Compound & System & Theory & Remark & Result \\
\hline
wurtzite AlN with Y on 8.33% of the cation sites, with the dopants filling whole columns along c & stress-free, Al44Y4N48 cell, single domain & PBEsol & not checked against measurements & piezoelectric coefficient e33 1.64 C m⁻²; piezoelectric coefficient e31 -0.66 C m⁻²; piezoelectric coefficient e15 -0.40 C m⁻²; e31,eff of a substrate-clamped thin film -1.21 C m⁻² \\
polar orthorhombic (Pca21) ZrO2 with Ba on 3.12% of the cation sites and compensating vacancies on 1.56% of the O sites & (001) film at 0% biaxial strain, one quasi-random Zr31BaO63 cell, single domain, axis 1 the long one and 3 along the polarization as counted from fluorite & r2SCAN & not checked against measurements & piezoelectric coefficient e33 -1.42 C m⁻²; piezoelectric coefficient e31 -1.91 C m⁻²; piezoelectric coefficient e32 -2.04 C m⁻²; piezoelectric coefficient e15 -0.33 C m⁻²; piezoelectric coefficient e24 0.64 C m⁻² \\